DFT results

Calculations on NbWMo2 (space group Cmm2) with r²SCAN+rVV10 yield a density of states within about 0.2 eV of the Fermi level of 0.443 states/eV per atom and a mean Fermi velocity of 7.281 10⁵ m/s.
With DFT (PBE), we obtain for a (0 1 0)-oriented surface of TiCrO4 (space group Cmmm) (t_film = 13.0 Å) a density of states within about 0.2 eV of the Fermi level of 0.315 states/eV per atom, a spin polarisation near the Fermi level of 100 % and a largest spin moment on one atom of 2.223 μB.
With DFT (PBEsol), we obtain for a film with its surfaces parallel to the (100) planes of InSb (ca. 8 Å thick, outermost antimony exchanged for bismuth) a density of states within about 0.2 eV of the Fermi level of 0.512 states/eV per atom.
Calculations on a (001) film of CuAl5 (about 13 Å thick ({111} on the underlying cubic axes), with Pt for the outermost Al) with DFT-LDA (remark: doubtful) yield a density of states within about 0.2 eV of the Fermi level of 0.294 states/eV per atom.
With DFT (PBE), we obtain for a film with its surfaces parallel to the (010) planes of NbMn (parent-cubic {110} orientation, thickness of about 11 Å, with replacement of the outermost manganese by iron) a density of states within about 0.2 eV of the Fermi level of 1.028 states/eV per atom, a spin polarisation near the Fermi level of 15.71 % and a largest spin moment on one atom of 1.704 μB.
Calculations on a nanosheet of TiSSe (space group P6_3mc) (4 monolayers) with optB88-vdW yield a density of states within about 0.2 eV of the Fermi level of 0.194 states/eV per atom.
With DFT (PBEsol), we obtain for Fe5Ni (space group Cmmm) a density of states within about 0.2 eV of the Fermi level of 1.042 states/eV per atom, a spin polarisation near the Fermi level of 14.14 % and a largest spin moment on one atom of 2.342 μB.
With r²SCAN+rVV10, we obtain for ZrPtSe2Te2 (space group Pm) a density of states within about 0.2 eV of the Fermi level of 0.128 states/eV per atom.
With DFT (PBE), we obtain for a (1 0 0)-oriented surface of ZrBrCl (space group P4/nmm) (t_film = 9.3 Å) a density of states within about 0.2 eV of the Fermi level of 0.920 states/eV per atom.
Calculations on a (0 1 0)-oriented surface of AuSe (space group C2/m) (t_film = 5.6 Å) with DFT (PBE) yield a density of states within about 0.2 eV of the Fermi level of 0.402 states/eV per atom.
Calculations on a (010) film of TiSi2 (about 8 Å thick, with Al for the outermost Si) with AM05 yield a density of states within about 0.2 eV of the Fermi level of 0.681 states/eV per atom.
With DFT (PBEsol), we obtain for the (010) surface of PtNiGe2 (space group Pmc21) (17.9 Å film) a density of states within about 0.2 eV of the Fermi level of 0.456 states/eV per atom.
Calculations on a (1 1 0)-oriented surface of TaNbC2 (space group P4/mmm) (t_film = 6.6 Å) with r2SCAN meta-GGA (remark: doubtful) yield a density of states within about 0.2 eV of the Fermi level of 0.370 states/eV per atom.
With r2SCAN meta-GGA, we obtain for Li2Si (space group R-3m) a density of states within about 0.2 eV of the Fermi level of 0.171 states/eV per atom.
With DFT (PBE), we obtain for a (11-20)-oriented surface of HfMoN2 (space group P-6m2) (t_film = 9.0 Å) a density of states within about 0.2 eV of the Fermi level of 0.545 states/eV per atom.
Calculations on a (0 0 1)-oriented surface of B27 FeB (t_film = 4.0 Å) with DFT (PBE) yield a density of states within about 0.2 eV of the Fermi level of 0.365 states/eV per atom, a spin polarisation near the Fermi level of -42.59 % and a largest spin moment on one atom of 2.270 μB.
With PBE+D2, we obtain for the (111) surface of δ′-LiAl3 (space group Pm-3m) (11.6 Å film) (remark: doubtful) a density of states within about 0.2 eV of the Fermi level of 0.402 states/eV per atom.
With DFT (PBE), we obtain for the (11-20) surface of HfZrC2 (space group R-3m) (9.8 Å film) a density of states within about 0.2 eV of the Fermi level of 0.330 states/eV per atom.
Calculations on a (0001)-oriented surface of hcp In (space group P6_3/mmc) (t_film = 10.5 Å) with DFT (PBEsol) yield a density of states within about 0.2 eV of the Fermi level of 0.350 states/eV per atom.
With DFT (PBEsol), we obtain for CoCuAl2 (space group P4/mmm) a density of states within about 0.2 eV of the Fermi level of 0.437 states/eV per atom, a mean Fermi velocity of 5.047 10⁵ m/s, a spin polarisation near the Fermi level of 2.99 %, a shear modulus (Hill average) of 71.13 GPa, a Young's modulus (Hill average) of 184.3 GPa and an elastic constant C11 of 205.3 GPa.
With AM05, we obtain for a (0 0 1)-oriented surface of cubic Mo4GaS8 (t_film = 9.7 Å) a density of states within about 0.2 eV of the Fermi level of 0.457 states/eV per atom and a largest spin moment on one atom of 0.000 μB.
Calculations on a nanosheet of GeC (space group Imm2) (2 monolayers) with rev-vdW-DF2 (remark: doubtful) yield a density of states within about 0.2 eV of the Fermi level of 0.303 states/eV per atom.
Calculations on a (10-10)-oriented surface of breithauptite (NiSb) (t_film = 13.6 Å) with r2SCAN meta-GGA yield a density of states within about 0.2 eV of the Fermi level of 0.549 states/eV per atom.
With r²SCAN+SOC, we obtain for the (001) surface of Ta2NbGe6 (space group C222) (13.6 Å film) a density of states within about 0.2 eV of the Fermi level of 0.563 states/eV per atom.
Calculations on a (1 1 1)-oriented surface of Ru (space group Fm-3m) (t_film = 8.7 Å) with DFT (PBEsol) yield a density of states within about 0.2 eV of the Fermi level of 1.571 states/eV per atom.
With DFT (PBE), we obtain for a film with its surfaces parallel to the (110) planes of Ni2ZnGa (thickness t ≈ 8 Å) a density of states within about 0.2 eV of the Fermi level of 0.534 states/eV per atom.
Calculations on a film with its surfaces parallel to the (100) planes of TaMo (thickness t ≈ 10 Å) with vdW-DF-cx yield a density of states within about 0.2 eV of the Fermi level of 1.274 states/eV per atom.
Calculations on a (1 0 0)-oriented surface of VIr3 (space group I4/mmm) (t_film = 7.6 Å) with optB88-vdW yield a density of states within about 0.2 eV of the Fermi level of 0.963 states/eV per atom.
With DFT (PBEsol), we obtain for the (110) surface of rock-salt ZrN (space group Fm-3m) (11.4 Å film) a density of states within about 0.2 eV of the Fermi level of 0.416 states/eV per atom.
Calculations on L10 MnGa (space group P4/mmm) with DFT (PBEsol) yield a density of states within about 0.2 eV of the Fermi level of 0.483 states/eV per atom, a mean Fermi velocity of 5.041 10⁵ m/s, a spin polarisation near the Fermi level of -28.65 % and a largest spin moment on one atom of 2.528 μB.
With WC, we obtain for a (10-10)-oriented surface of Na2AgSn (space group P6_3/mmc) (t_film = 12.6 Å) a density of states within about 0.2 eV of the Fermi level of 0.528 states/eV per atom.
Calculations on the (11-20) surface of NbBSi2 (space group R3m) (6.2 Å film) with DFT (PBE) yield a density of states within about 0.2 eV of the Fermi level of 0.279 states/eV per atom.